SrSc₂In₃ (P4/mmm), (101) surface, slab thickness = 3.5 Å by r²SCAN -> density of states within about 0.2 eV of the Fermi level 1.323 states/eV per atom
Pt₃Au (Pmmm), (110) surface, slab thickness = 9.1 Å by r²SCAN -> density of states within about 0.2 eV of the Fermi level 1.385 states/eV per atom
HfIn₂, (010) film, thickness ≈ 14 Å, Al substituted for the outermost In by PBEsol -> density of states within about 0.2 eV of the Fermi level 0.423 states/eV per atom
BaRhIn₂ (Cmcm), (001) surface, slab thickness = 16.0 Å by PBEsol -> density of states within about 0.2 eV of the Fermi level 0.610 states/eV per atom